Within r2SCAN, CaLaMg₄ (space group No. 216) is found to have a formation energy per atom of -0.14 eV atom⁻¹.
Within r2SCAN, MgZrPd2Sb2 (space group I-42d) is found to have a mean atomic volume of 21.2 Å3/atom.
Within r2SCAN+SOC, C₈H₁₈O₁₂U (space group No. 2) is found to have a spin splitting of the valence band of 0.00 meV, a valence-band linear Rashba/Dresselhaus spin-splitting coefficient of 0.00 eV Å, a CB spin splitting of 0.00 meV and a CB spin-splitting coefficient α of 0.00 eV Å.
MnInIBr₂ (space group No. 11) was studied in r2SCAN+U+rVV10, where its magnetization M equals 0.00 μB per atom.